{"compound": "amorphous InGaZnO4 quenched at 270 K/ps", "system": "Zn atom (bonded to 3 O; to 4 O without the defect; 3.97 Å from the defect) at interstitial H (charge -1; as a hydroxyl; nearest metals Zn at 2.5 Å, Ga at 2.8 Å, In at 2.9 Å, Zn at 3.0 Å and Ga at 3.1 Å)", "method": "r²SCAN", "remark": "not checked against measurements; a learned potential made the glass; metals trap two of the electrons, and in HSE06 such forms are almost never as stable as charge +1; includes a lasting rearrangement of the glass; without the cell's charged background, about 0.2 eV higher per unit of positive charge; with the core hole its sign may differ", "initial-state Zn 1s binding-energy shift (relative to its element's mean in the defect-free film) [eV]": 0.83, "initial-state Zn 1s binding-energy shift (relative to the same atom without the defect) [eV]": 0.76}
{"compound": "α-cristobalite SiO2(101) with 4.9 single silanols per nm²", "system": "Si atom (in C2H7O2Si; bonded to O and 2 C, and to O of the surface) of the adsorbed product of the step O-SiMe2(NMe2)* + H2O2 → O-SiMe2(OOH)* + HNMe2 (earlier: SiMe2(NMe2)2 binds at O-H and loses NMe2 as HNMe2), coverage 0.61 per nm²", "method": "r2SCAN on r2SCAN+rVV10 geometries", "remark": "the product may have lower forms", "Bader charge of Si (ground state) [e]": 2.99, "Bader charge of Si (with the core hole, counting its charge) [e]": 2.56, "adsorbate's gain of Bader electrons with the core hole (which overstates the charge transfer)": 0.20}